Simulation summary

1. platinum germanide (Pt2Ge) (space group I4/mmm), (114) slab: r²SCAN work function 5.06 eV
2. silver magnesium aluminum telluride (AgMg2AlTe4) (space group I-42m), neutral vacant Al site, Al-rich regime: r2SCAN+rVV10 formation energy 3.76 eV
3. Mn3Fe (space group Pmmm), (110) surface: r²SCAN adsorption energy of O by r2SCAN -1.426 eV
4. hafnium sulfide (Hf2S3) (space group C2/m): r2SCAN+rVV10 bulk modulus 95 GPa
5. indium chromium oxide (In2Cr3O8) (space group C2/m): r²SCAN shear modulus 67 GPa, Young's modulus 180 GPa
6. zinc palladium scandium oxide (Zn8PdSc15O32) (space group C2/m): HSE density 4.54 g/cm³, energy above competing phases 41 meV/atom
7. Mg3Ag2 intermetallic (space group I4/mmm): r2SCAN+rVV10 elongation of the equilibrium shape 1, flatness of the equilibrium shape 1.18, share of the equilibrium shape on its main form of face 36 %, mean surface energy of the equilibrium shape 1.04 J/m², formation energy of a 5 nm particle -0.006 eV per atom, sphericity of the equilibrium shape 0.95
8. Zr3NbC4 (space group R-3m): GGA-PBEsol bulk modulus 257 GPa
9. CuAs2O6(001) surface (space group C2/m): r2SCAN+U+rVV10 ionization potential 7.80 eV
10. titanium tungsten silicide (Ti2WSi2) (space group P4/mbm), (211) slab: GGA-PBEsol work function 4.42 eV
11. SrPdGa3 intermetallic (space group Cmcm): r2SCAN+rVV10, for its lowest face surface energy 1.11 J/m², work function 3.81 eV
12. barium gallium oxide (Ba3GaO5) (space group I4/mcm): r²SCAN density 6.02 g/cm³, energy above competing phases 56 meV/atom, cohesive energy 5.07 eV/atom, states at Fermi level 0.58 per eV per atom